Computed values

We ran HSE on Hf5TaAlC3 (P3m1) and found that its D(E) averaged from about 0.2 eV below to about 0.2 eV above E$_{F}$ is 0.345 states/eV per atom.
When Sr2Mg2ZnHg3Si4 (Cm) is calculated with GGA-PBEsol, the mean atomic volume is 21 Å³ per atom.
We ran HSE on RbNa$_{2}$P (Pmmn, No. 59) (cell parameters taken from CsNa$_{2}$P) and found that its mean nearest-neighbour distance is 3.146 Å and its ⟨d$_{NN}$⟩ (Rb site, 16-fold coordination) is 4.043 Å.
We ran optB88-vdW on WGe2 (I4/mmm) (-1.2% biaxial strain in the (110) plane) and found that its D(E) averaged from about 0.2 eV below to about 0.2 eV above E$_{F}$ is 0.306 states/eV per atom, its Fermi-surface average of v$_{F}$ is 4.445 10⁵ m/s, its strain energy is 5.255 meV atom⁻¹ and its mean in-plane stress σ$_{∥}$ (positive = tensile) is -4.732 GPa.
When Zr$_{4}$Mo$_{3}$ (C2/m, No. 12) is calculated with EAM (force field), the bulk modulus K is 156 GPa.
We ran SevenNet-0 (machine-learned potential) on BaSbH (P1, No. 1) and found that its mean atomic volume is 30 Å³ per atom.
We ran r²SCAN on La$_{3}$ZnO (Pm$\bar{3}$m, No. 221) and found that its unit-cell parameter a is 5.018 Å, its ρ is 6.548 g cm⁻³ and its mean nearest-neighbour distance is 2.717 Å.
We ran r²SCAN on ordered Sr$_{1.5}$Ca$_{1.5}$Ge$_{5}$ (C2, No. 5) and found that its D(E) averaged from about 0.4 eV below to about 0.4 eV above E$_{F}$ is 0.349 states/eV per atom.